Simulation summary

MACE-MPA-0 (machine-learned potential) run on CdZnSSe [Pmm2, no. 25] finished: volume = 25 Å³ per atom
LDA run on HgCd3O4 [Pmmm], +3% uniaxial strain along [010] finished: lowest optical phonon at the zone centre (negative if imaginary) = 76.50 cm⁻¹
MS-PBEl run on TiNiAs [P63/mmc] (remark: doubtful: it relaxed to a cell whose proportions differ from the given one's by over 8%) finished: density of states within about 0.2 eV of the Fermi level = 0.801 states/eV per atom
SCAN+rVV10 run on MoRu3 [I4/mmm, no. 139] finished: volume = 14 Å³ per atom
rVV10 run on Zr2HfNbSe8 [C2/m], +2% biaxial strain in the (100) plane finished: density of states within about 0.4 eV of the Fermi level = 0.387 states/eV per atom, energy relative to the unstrained cell = 4.971 meV/atom, mean in-plane stress, positive in tension = 1.530 GPa
PBEsol run on Pb4Zn2Se5Te [P-3m1, no. 164], using the Pb4Cd2Se5Te cell parameters finished: calculated band gap = 0.0 eV
MACE-MPA-0 (machine-learned potential) run on Sr2YSbO6 [C2/m] finished: lowest optical phonon at the zone centre (negative if imaginary) = 68.53 cm⁻¹
PET-OMat-S (machine-learned potential) run on HfTiAg4Al2 [P-6m2, no. 187] (remark: without LO-TO splitting) finished: highest zone-center phonon = 288 cm⁻¹
PBEsol run on PtRh2Cu [Cmmm] finished: density of states within about 0.2 eV of the Fermi level = 1.522 states/eV per atom, mean Fermi velocity = 3.064 10⁵ m/s, shear modulus (Hill average) = 106.5 GPa, Young's modulus (Hill average) = 280.8 GPa, Poisson's ratio (Hill average) = 0.319, longitudinal speed of sound in a polycrystal = 5.295 km/s
PET-MAD-S 1.6 (machine-learned potential) run on In5Ga2As3Sb4 [R3m, no. 160] (remark: without LO-TO splitting) finished: highest zone-center phonon = 245 cm⁻¹
r2SCAN run on WP2 [Cmc21], +4.5% shear strain between [010] and [100] finished: phonon-limited resistivity at 300 K = 35 μΩ cm
PET-OMat-S (machine-learned potential) run on Zn2Al7 [P-31m, no. 162] finished: volume = 16 Å³ per atom